First-principles data

- NbNdO₆Ti (space group Pna2₁, no. 33): r2SCAN electronic contribution to the dielectric constant 5.40, lowest zone-centre optical mode frequency 23 cm^-1, highest zone-centre phonon wavenumber with the longitudinal-optical (LO) correction 857 cm^-1, mean infrared-active phonon frequency 90 cm^-1
- C₄CaN₄Se₄Zn (space group P1, no. 1): r2SCAN electronic contribution to the dielectric constant 3.03, lowest zone-centre optical mode frequency 20 cm^-1, highest zone-centre phonon wavenumber with the longitudinal-optical (LO) correction 2205 cm^-1
- Be2B3P7O24 (space group P-4): r2SCAN electronic contribution to the dielectric constant 2.14
- C₃Li₂N₆Zr (space group R3̄c, no. 167): r2SCAN electronic contribution to the dielectric constant 4.49